Calculated properties

NiWO4 (P2/c), (010) surface, 11.2 Å film by r²SCAN (remark: not the ground state) → ionization potential 7.83 eV
SrMg2O3 (strontium magnesium oxide) (Immm, orthorhombic), (100) surface plane, film 5.0 angstroms in thickness by PBEsol → ionization potential 4.06 eV
LiFeO3 (lithium iron oxide) (Pnna, orthorhombic), (100) surface plane, film 4.8 angstroms in thickness by r²SCAN (remark: not the ground state) → ionization potential 7.04 eV
Cd5S4Te (I-4m2, tetragonal), (100) surface plane, film 8.5 angstroms in thickness by TM → ionization potential 5.29 eV
AgAuCl4 (silver gold chloride) (C2/c, monoclinic), 2D form, 1-layer-thick film by rVV10 → ionization potential 6.89 eV
RbLiCl2 (rubidium lithium chloride) (Cmcm, orthorhombic), (100) surface plane, film 6.1 angstroms in thickness by HSE06 → ionization potential 6.99 eV
Sc2BiSbTe6, 2D form by r²SCAN (remark: doubtful) → ionization potential 6.09 eV
HfGeO4 (I41/amd), (100) surface, 10.0 Å film by PBEsol → ionization potential 7.27 eV
BiSbSeTe2 (R3m), sheet, 1 layer by HSE06 (remark: doubtful) → ionization potential 5.91 eV
GaTaO4 (gallium tantalum oxide) (C2/m, monoclinic), (001) surface plane, film 12.8 angstroms in thickness by PBEsol → ionization potential 6.96 eV
Cu2MoSe4 (copper molybdenum selenide) (I-42m, tetragonal), 2D form, 4L by r2SCAN+rVV10 → ionization potential 5.47 eV
YbBr2 (ytterbium bromide) (Pbcn, orthorhombic), (010) surface plane, film 8.1 angstroms in thickness by HSE06 → ionization potential 5.57 eV
Rb2CuAuCl2Br4 (I4/mmm, tetragonal), (100) surface plane, film 14.8 angstroms in thickness by HISS → ionization potential 6.89 eV
Mg2AgGaS4 (magnesium silver gallium sulfide) (I-42m, tetragonal), (100) surface plane, film 11.4 angstroms in thickness by LDA → ionization potential 6.21 eV
Si2CGe (Fmm2), (100) surface, 12.2 Å film by PBEsol → ionization potential 4.81 eV
Sn2S3Se, Sb substituting for Se in a sheet, 1 in 6 by PBEsol (remark: doubtful) → ionization potential 6.01 eV
GaAl2PSb2 (Imm2, orthorhombic), (100) surface plane, film 6.3 angstroms in thickness by LDA → ionization potential 5.33 eV
KGeNO (Pca21, orthorhombic), (100) surface plane, film 14.4 angstroms in thickness by GAM → ionization potential 4.55 eV
V2Pt3S3Se7 (Cm), sheet, 2 layers by r2SCAN+D3(BJ)-ATM (remark: doubtful) → ionization potential 5.40 eV
FrSeO2F (P21/m, monoclinic), (010) surface plane, film 13.2 angstroms in thickness by BEEF-vdW → ionization potential 6.69 eV
NaTaBr6 (sodium tantalum bromide) (C2/m, monoclinic), 2D form, 2L by LDA → ionization potential 7.09 eV
KNa2P (potassium sodium phosphide) (Pmmn, orthorhombic), (010) surface plane, film 9.6 angstroms in thickness by PBEsol+D3(BJ)-ATM → ionization potential 2.63 eV
In3N2P (Imm2, orthorhombic), (100) surface plane, film 5.6 angstroms in thickness by r²SCAN → ionization potential 5.22 eV
Ruddlesden-Popper Ba2ZrO4 (I4/mmm, tetragonal), (100) surface plane, film 4.2 angstroms in thickness by WC → ionization potential 3.53 eV
Sn5S8Se2 (C2/m, monoclinic), 2D form, 1-layer-thick film by r2SCAN+D3(BJ) → ionization potential 6.51 eV
BiInO3 (bismuth indium oxide) (Pna21, orthorhombic), (010) surface plane, film 11.3 angstroms in thickness by PBEsol → ionization potential 5.67 eV
InAlSe3 (indium aluminum selenide) (R3m, rhombohedral), 2D form, 2L by TASK (remark: doubtful) → ionization potential 6.71 eV
SnSi3 (tin silicide) (Imm2, orthorhombic), (010) surface plane, slab thickness 19.8 Å, H-passivated by HSE06 → ionization potential 4.57 eV
RaCd2P2 (radium cadmium phosphide) (P-3m1, trigonal), (11-20) surface plane, film 6.6 angstroms in thickness by N12-SX → ionization potential 3.86 eV
CdSn4Te5 (cadmium tin telluride) (I4, tetragonal), (110) surface plane, film 13.9 angstroms in thickness by TASK → ionization potential 4.27 eV
ZnInGeAs3 (Cm, monoclinic), (010) surface plane, film 6.1 angstroms in thickness by r²SCAN → ionization potential 5.14 eV
Cs2WO2F4 (C2/m), (010) surface, 9.2 Å film by HSE06 → ionization potential 6.91 eV